DFT results

Compound; Functional; Remark; Surface reaction energy ΔE, each adsorbate in its own cell [eV]
the reaction (CH3)2NNH2* → N(CH3)2* + NH2* on Mo(110); optB88-vdW//rev-vdW-DF2; not checked against measurements; -2.35